{"formula": "Mg2ZnHgTe4", "sg": "Pm", "xc": "LDA", "remark": "doubtful: it includes the strain energy of another functional's geometry", "formation energy [eV atom⁻¹]": -0.52}
{"formula": "Ca3IrAl3Si2", "sg": "P-62m", "case": "(10-10) slab, t_film = 17.8 Å", "xc": "rVV10", "electronic density of states near the Fermi level (within about 0.2 eV) [states/eV per atom]": 0.624}
{"formula": "ThTa2O7", "sg": "P-1", "case": "neutral V_O defect (site 4 of 7), 40-atom cell, chemical potentials of the pure elements", "xc": "BEEF-vdW", "remark": "doubtful: it includes the strain energy of another functional's geometry", "defect formation enthalpy ΔHf [eV]": 5.58}
{"formula": "Co7Pt3", "sg": "C2/m", "xc": "SevenNet-0 (machine-learned potential)", "formation energy [eV atom⁻¹]": -0.05}